formula; system; theory; remark; isotropic ¹⁹⁵Pt hyperfine coupling constant A_iso [MHz]
B1 MgO; Pt_Mg center, charge 0, spin 1, about Oh symmetry, nucleus: Pt with 6 O at 2.23 Å, part of the defect and with the most spin; hybrid DFT (HSE06); "transition-metal guests' couplings missed their lab check; much of the isotropic part may be the PAW potential's error; the orbital term is left out, and may be large"; -1498
tetragonal SrTiO3; Pt_Ti center, charge +1, spin 1/2, about C1 symmetry, nucleus: Pt with 6 O at 1.93 to 1.99 Å, part of the defect and with the most spin; PBEsol on HSE06 geometries; "transition-metal guests' couplings missed their lab check; much of the isotropic part may be the PAW potential's error; some of the distortion may be the host's own; the orbital term is left out, and may be large"; -522